formula	space group	case	method	remark	result
Pt	Fm-3m	C migration by the interstitial mechanism, under 1 bar each of CH4 and H2, as if the solution stayed dilute and no compound formed	r2SCAN+rVV10 + harmonic transition-state theory on rescaled r2SCAN geometries and vibrations	the same calculation in r2SCAN missed its lab check on diffusivities; run without spin, though r2SCAN would give the crystal moments	log10 permeability in atoms/(m·s) at 100 °C -21.8; log10 permeability in atoms/(m·s) at 400 °C 0.4; log10 permeability in atoms/(m·s) at 800 °C 10.9
Co	Fm-3m	interstitial F diffusion, ferromagnetic, under 1 bar each of HF and H2, as if the solution stayed dilute and no compound formed	RPBE + harmonic transition-state theory	not checked against measurements	log10 permeability in atoms/(m·s) at 100 °C -43.9; log10 permeability in atoms/(m·s) at 400 °C -16.3; log10 permeability in atoms/(m·s) at 800 °C -3.5
Pd	Fm-3m	interstitial N diffusion, under 1 bar each of NH3 and H2, as if the solution stayed dilute and no compound formed	r2SCAN+rVV10 + harmonic transition-state theory on rescaled r2SCAN geometries and vibrations	the same calculation in r2SCAN missed its lab check on diffusivities; run without spin, though r2SCAN would give the crystal moments	log10 permeability in atoms/(m·s) at 100 °C -14.6; log10 permeability in atoms/(m·s) at 400 °C 2.6; log10 permeability in atoms/(m·s) at 800 °C 10.8
IrSi	Pnma	interstitial H diffusion, no tunneling, in the fastest direction, along [010], under 1 bar of H2, as if the solution stayed dilute and no compound formed	RPBE + harmonic transition-state theory on rescaled r2SCAN geometries and vibrations	not checked against measurements	log10 permeability in atoms/(m·s) at 100 °C 4.1; log10 permeability in atoms/(m·s) at 400 °C 10.9; log10 permeability in atoms/(m·s) at 800 °C 14.0
W	Im-3m	interstitial H diffusion, no tunneling, under 1 bar of H2, as if the solution stayed dilute and no compound formed	r2SCAN + harmonic transition-state theory	this method missed its lab check on activation energies	log10 permeability in atoms/(m·s) at 100 °C 2.7; log10 permeability in atoms/(m·s) at 400 °C 10.1; log10 permeability in atoms/(m·s) at 800 °C 13.5
OsAl	Pm-3m	N migration by the interstitial mechanism, under 1 bar each of NH3 and H2, as if the solution stayed dilute and no compound formed	r2SCAN + harmonic transition-state theory	not checked against measurements	log10 permeability in atoms/(m·s) at 100 °C -24.6; log10 permeability in atoms/(m·s) at 400 °C -2.8; log10 permeability in atoms/(m·s) at 800 °C 7.5
CoAl	Pm-3m	O migration by the interstitial mechanism, under 1 bar each of H2O and H2, as if the solution stayed dilute and no compound formed	RPBE + harmonic transition-state theory on rescaled r2SCAN geometries and vibrations	not checked against measurements; run without spin, though r2SCAN would give the crystal moments; the barrier differs much at the rougher settings that chose the path	log10 permeability in atoms/(m·s) at 100 °C -18.2; log10 permeability in atoms/(m·s) at 400 °C -1.0; log10 permeability in atoms/(m·s) at 800 °C 7.0
NiAl	Pm-3m	interstitial O diffusion, under 1 bar of O2, as if the solution stayed dilute and no compound formed	RPBE + harmonic transition-state theory on rescaled r2SCAN geometries and vibrations	not checked against measurements; rough, as the barrier is comparable to kT; beyond the dilute limit, so only a formal value	log10 permeability in atoms/(m·s) at 100 °C 19.4; log10 permeability in atoms/(m·s) at 400 °C 18.6